[r2SCAN+U] monoclinic potassium trifluorochromate(II): electrons per atom (filled shells, K 3p) = 6.0, band centre from the valence band top (filled shells, K 3p) = -14.41 eV, electrons per atom (filled shells, Cr 3d) = 4.3, band centre from the valence band top (filled shells, Cr 3d) = -1.91 eV, electrons per atom (filled shells, F 2p) = 5.7, band centre from the valence band top (filled shells, F 2p) = -6.22 eV
[r2SCAN+rVV10] CsZnPuSe3 [Cmcm]: electrons per atom (filled shells, Cs 5p) = 6.0, band centre from the valence band top (filled shells, Cs 5p) = -8.91 eV, electrons per atom (filled shells, Zn 3d) = 10, band centre from the valence band top (filled shells, Zn 3d) = -7.41 eV, electrons per atom (filled shells, Pu 6d) = 2.1, electrons per atom (filled shells, Pu 5f) = 5.4
[r2SCAN meta-GGA] Sr2Ni4GaGe3 [P-4m2]: electrons per atom (filled shells, Ge 4s) = 1.6, band centre from the Fermi level (filled shells, Ge 4s) = -8.80 eV, electrons per atom (filled shells, Ge 4p) = 3.3, band centre from the Fermi level (filled shells, Ge 4p) = -3.00 eV
[r2SCAN+U+rVV10] CrN6H18I7 [C2/m]: electrons per atom (filled shells, Cr 3d) = 4.2, band centre from the valence band top (filled shells, Cr 3d) = -3.13 eV, electrons per atom (filled shells, N 2p) = 4.3, band centre from the valence band top (filled shells, N 2p) = -6.74 eV, electrons per atom (filled shells, H 1s) = 0.5, band centre from the valence band top (filled shells, H 1s) = -7.82 eV
[r2SCAN+rVV10] La4GeBi2 [I-42d]: electrons per atom (filled shells, Ge 4p) = 3.0, band centre from the Fermi level (filled shells, Ge 4p) = -1.63 eV, electrons per atom (filled shells, Bi 6s) = 1.6, band centre from the Fermi level (filled shells, Bi 6s) = -10.88 eV, electrons per atom (filled shells, Bi 6p) = 3.6, band centre from the Fermi level (filled shells, Bi 6p) = -2.46 eV
[r2SCAN meta-GGA] ScAl3Ge3 [R-3]: electrons per atom (filled shells, Sc 3d) = 1.8, band centre from the Fermi level (filled shells, Sc 3d) = -2.62 eV, electrons per atom (filled shells, Al 3p) = 1.9, band centre from the Fermi level (filled shells, Al 3p) = -4.96 eV, electrons per atom (filled shells, Ge 4s) = 1.3, band centre from the Fermi level (filled shells, Ge 4s) = -8.93 eV
[r2SCAN meta-GGA] Ba3InRuIrO9 [P6_3mc]: electrons per atom (filled shells, Ba 5p) = 5.9, band centre from the valence band top (filled shells, Ba 5p) = -11.95 eV, electrons per atom (filled shells, In 5s) = 0.5, band centre from the valence band top (filled shells, In 5s) = -7.27 eV, electrons per atom (filled shells, In 5p) = 0.7, band centre from the valence band top (filled shells, In 5p) = -5.03 eV
[r2SCAN meta-GGA] YAgPb [P-62m]: electrons per atom (filled shells, Pb 6p) = 3.3, band centre from the Fermi level (filled shells, Pb 6p) = -2.52 eV
[r2SCAN meta-GGA] Ca4Cu3Zn2P5 [P6_3/mmc]: electrons per atom (filled shells, Cu 3d) = 9.8, band centre from the valence band top (filled shells, Cu 3d) = -3.80 eV, electrons per atom (filled shells, Zn 3d) = 10, band centre from the valence band top (filled shells, Zn 3d) = -8.33 eV, electrons per atom (filled shells, P 3p) = 4.8, band centre from the valence band top (filled shells, P 3p) = -3.74 eV
[r2SCAN meta-GGA] CaHgSiO4·H2O [Cc]: electrons per atom (filled shells, Hg 5d) = 9.8, band centre from the valence band top (filled shells, Hg 5d) = -5.32 eV, electrons per atom (filled shells, H 1s) = 0.4, band centre from the valence band top (filled shells, H 1s) = -6.89 eV, electrons per atom (filled shells, Si 3p) = 0.9, band centre from the valence band top (filled shells, Si 3p) = -3.63 eV
[r2SCAN meta-GGA] CeW2Si2C [P4/mmm]: electrons per atom (filled shells, Si 3p) = 2.8, band centre from the Fermi level (filled shells, Si 3p) = -3.83 eV, electrons per atom (filled shells, C 2p) = 3.2, band centre from the Fermi level (filled shells, C 2p) = -4.69 eV
[r2SCAN+rVV10] Ag(NH3)CN [Pbcm]: electrons per atom (filled shells, Ag 4d) = 9.7, band centre from the valence band top (filled shells, Ag 4d) = -3.34 eV, electrons per atom (filled shells, C 2p) = 2.6, band centre from the valence band top (filled shells, C 2p) = -4.06 eV, electrons per atom (filled shells, N 2p) = 4.0, band centre from the valence band top (filled shells, N 2p) = -4.87 eV
[r2SCAN meta-GGA] Ni8GeSi2 [Immm]: electrons per atom (filled shells, Ni 3d) = 8.9, band centre from the Fermi level (filled shells, Ni 3d) = -2.11 eV, electrons per atom (filled shells, Ge 4s) = 1.5, band centre from the Fermi level (filled shells, Ge 4s) = -10.12 eV, electrons per atom (filled shells, Ge 4p) = 3.2, band centre from the Fermi level (filled shells, Ge 4p) = -4.87 eV
[r2SCAN meta-GGA] TiNbCAs [P-6m2]: electrons per atom (filled shells, Ti 3d) = 2.8, band centre from the Fermi level (filled shells, Ti 3d) = -2.68 eV, electrons per atom (filled shells, Nb 4d) = 4.1, electrons per atom (filled shells, C 2p) = 3.3, band centre from the Fermi level (filled shells, C 2p) = -3.88 eV, electrons per atom (filled shells, As 4s) = 1.5
[r2SCAN+rVV10] NaCl-type holmium monobismuthide: electrons per atom (filled shells, Ho 5d) = 2.0, electrons per atom (filled shells, Bi 6s) = 1.6, band centre from the Fermi level (filled shells, Bi 6s) = -10.92 eV, electrons per atom (filled shells, Bi 6p) = 3.8, band centre from the Fermi level (filled shells, Bi 6p) = -2.41 eV
[r2SCAN meta-GGA] Na3ZnF6 [P2_1/c]: electrons per atom (filled shells, Zn 3d) = 9.6, band centre from the valence band top (filled shells, Zn 3d) = -4.76 eV, electrons per atom (filled shells, F 2p) = 5.7, band centre from the valence band top (filled shells, F 2p) = -1.81 eV
[r2SCAN meta-GGA] Sc5CuIn3 [P6_3/mcm]: electrons per atom (filled shells, Sc 3d) = 1.8, band centre from the Fermi level (filled shells, Sc 3d) = -1.35 eV, electrons per atom (filled shells, Cu 3d) = 9.7, band centre from the Fermi level (filled shells, Cu 3d) = -3.31 eV, electrons per atom (filled shells, In 5s) = 1.3, band centre from the Fermi level (filled shells, In 5s) = -5.58 eV
[r2SCAN meta-GGA] HfTiB4 [Immm]: electrons per atom (filled shells, Hf 5d) = 3.1, band centre from the Fermi level (filled shells, Hf 5d) = -4.44 eV, electrons per atom (filled shells, Ti 3d) = 2.8, band centre from the Fermi level (filled shells, Ti 3d) = -3.10 eV, electrons per atom (filled shells, B 2p) = 2.5, band centre from the Fermi level (filled shells, B 2p) = -5.27 eV
[r2SCAN meta-GGA] Ta2Be [I4/mcm]: electrons per atom (filled shells, Ta 5d) = 3.9, band centre from the Fermi level (filled shells, Ta 5d) = -1.79 eV
[r2SCAN meta-GGA] Pt2InSb [P-6m2]: electrons per atom (filled shells, Pt 5d) = 9.0, band centre from the Fermi level (filled shells, Pt 5d) = -3.63 eV, electrons per atom (filled shells, In 5s) = 1.2, band centre from the Fermi level (filled shells, In 5s) = -6.00 eV, electrons per atom (filled shells, In 5p) = 2.0, band centre from the Fermi level (filled shells, In 5p) = -3.70 eV
[r2SCAN meta-GGA] HfFeIrSn [F-43m]: electrons per atom (filled shells, Hf 5d) = 3.1, band centre from the Fermi level (filled shells, Hf 5d) = -3.02 eV, electrons per atom (filled shells, Fe 3d) = 7.0, band centre from the Fermi level (filled shells, Fe 3d) = -1.71 eV, electrons per atom (filled shells, Ir 5d) = 8.1, band centre from the Fermi level (filled shells, Ir 5d) = -3.30 eV
[r2SCAN meta-GGA] Nb2V3Ge [R-3m]: electrons per atom (filled shells, Ge 4p) = 3.1, band centre from the Fermi level (filled shells, Ge 4p) = -3.74 eV
[r2SCAN meta-GGA] CuCNH2S2 [P212121]: electrons per atom (filled shells, Cu 3d) = 9.8, band centre from the valence band top (filled shells, Cu 3d) = -1.73 eV, electrons per atom (filled shells, C 2p) = 2.1, band centre from the valence band top (filled shells, C 2p) = -6.44 eV, electrons per atom (filled shells, N 2p) = 3.9, band centre from the valence band top (filled shells, N 2p) = -7.61 eV
[r2SCAN meta-GGA] Li2In [Cmcm]: electrons per atom (filled shells, In 5s) = 1.3, band centre from the Fermi level (filled shells, In 5s) = -5.44 eV, electrons per atom (filled shells, In 5p) = 2.8, band centre from the Fermi level (filled shells, In 5p) = -1.74 eV